{"formula": "Na2V3F8", "sg": "C2/m", "xc": "r2SCAN+U", "effective mass of electrons [m_0]": 0.60}
{"formula": "ClCs2I5Ta", "sg": "I4mm, tetragonal", "xc": "r2SCAN+rVV10", "effective mass of electrons [m_0]": 1.40}